compound; symmetry; system; theory; result
ordered Mg0.25Cd0.75S; P-43m; mobile electrons; HSE06 with spin–orbit coupling; "Seebeck coefficient at 900 K (doping 1e+18 per cm³) -437 μV/K; Seebeck coefficient at 900 K (doping 1e+19 per cm³) -245 μV/K; Seebeck coefficient at 900 K (doping 1e+20 per cm³) -91 μV/K"
Li6O7Si2; P-421m; mobile electrons; HSE06 with spin–orbit coupling; "Seebeck coefficient at 900 K (doping 1e+18 per cm³) -581 μV/K; Seebeck coefficient at 900 K (doping 1e+19 per cm³) -384 μV/K; Seebeck coefficient at 900 K (doping 1e+20 per cm³) -195 μV/K; Seebeck coefficient at 900 K (doping 1e+21 per cm³) -62 μV/K"
CdCu2GeS2Se2; C2; mobile holes (h⁺); HSE06 with spin–orbit coupling; "Seebeck coefficient at 300 K (doping 1e+18 per cm³) 476 μV/K; Seebeck coefficient at 300 K (doping 1e+19 per cm³) 288 μV/K; Seebeck coefficient at 300 K (doping 1e+20 per cm³) 143 μV/K; Seebeck coefficient at 300 K (doping 1e+21 per cm³) 60 μV/K"
α-O2Sb; -; -; r2SCAN; "largest longitudinal e 0.36 C/m²; largest longitudinal d 3.4 pC/N; largest shear d 8.8 pC/N; size of hydrostatic d 2.0 pC/N; largest longitudinal g 18.0 mV m/N; largest thickness coupling k2 0.4 %"
phenacite-type Li2O4W; -; -; r2SCAN; "vibrational free energy (50 K) 75 meV/atom; vibrational free energy (100 K) 73 meV/atom; vibrational free energy (200 K) 64 meV/atom; vibrational free energy (298 K) 47 meV/atom; vibrational free energy (600 K) -37 meV/atom; vibrational free energy (1000 K) -203 meV/atom"
Cd2K2O3; P21/c; at 300 K; r2SCAN; "frequency below which heat is carried (50%) 73 cm-1; frequency below which heat is carried (90%) 362 cm-1"
Cu2Ge2Y; I4/mmm; -; r2SCAN; "thermal expansion at 300 K (a) 18.2 ppm/K; thermal expansion at 300 K (b) 18.2 ppm/K; thermal expansion at 300 K (c) 6.4 ppm/K"
Al5As3Se3; Pmm2; at 300 K; r2SCAN; "median free path (heat carriers) 110 nm; median speed (heat carriers) 2.3 km/s; median lifetime (heat carriers) 46 ps"